First-principles data

detailed balance with unit sticking on r²SCAN+rVV10//rev-vdW-DF2 run on RuOF4_ads on ruthenium (0001) (remark: the same calculation in rev-vdW-DF2 missed its lab check on binding energies) finished: log10 of the desorption rate constant in s⁻¹ (200 °C) = -39.6, log10 of the desorption rate constant in s⁻¹ (300 °C) = -29.7, log10 of the desorption rate constant in s⁻¹ (400 °C) = -22.7